Computed values

[ωB97M-V/SMD//B3LYP-D4] HF2⁻-induced rupture of the Si–H bond of Si(OH)F2-H in aqueous media, microsolvated by 3 extra waters, 1 mol/L etchant, associative route (remark: this method missed its lab check; the change with temperature is unreliable): Gibbs energy of activation at 80 °C taken as the largest increase from the reactants or any preceding minimum on or off the reaction path = 59.0 kJ mol⁻¹, log10 of the reaction rate per bond in 1/s from the Eyring equation at 80 °C with 1 M etchant = 4.1
[rev-vdW-DF2] CH3C(CH2)OH(a) → CH3C(CH)OH(a) + H(a) on the Ru(0001) facet (remark: not checked against measurements): reaction energy with each species adsorbed separately = -0.41 eV
[r2SCAN on r2SCAN+rVV10 geometries] O-covered Mo(110) (0.50 ML, threefold sites, 2×1), F atom (bonded to C; one of 3 alike) of intact adsorbed CF3COOH, areal coverage of 0.89 per square nanometer (remark: at best metastable, as a reacted form is lower): F Bader charge (ground state) = -0.66 e, q_Bader(F) with the core hole (hole charge included) = 0.05 e, core-hole-induced increase in the adsorbate's Bader electron count (overestimates CT) = 0.55
[r2SCAN on r2SCAN+rVV10 geometries] a-SiO2 with OH coverage of 4.1 nm⁻², reacted Mo(NtBu)2(NMe2)2 (turned into C12H31MoN4 (with H from the slab, on O)), areal coverage of 0.34 per square nanometer (remark: one small patch, and a learned potential made the glass; the surface is metastable, as it has a lower form; other products may be lower): vacuum-level shift upon adsorption (vs. the adsorbate-free surface) = -0.35 eV